Calculated properties

Q: What does r2SCAN on HSE06 geometries give for a lithium interstitial defect adjacent to a lithium-for-gallium substitution (Li_i–Li_Ga) in wurtzite GaN (charge +1, spin 1, about Cs symmetry, nucleus: Li with 4 N at 1.96 to 2.15 Å, 1 Li at 2.09 Å and 3 Ga at 2.48 to 2.51 Å, part of the defect, 2.0 Å from the atom with the most spin)?
A: The isotropic HFCC of ⁷Li is 2.87 MHz, the anisotropic ⁷Li hyperfine constant b (A∥ = a + 2b) is 1.75 MHz, the ⁷Li quadrupolar coupling constant CQ is 0.21 MHz and the atomic spin population (Voronoi partitioning) is 0.031 electrons.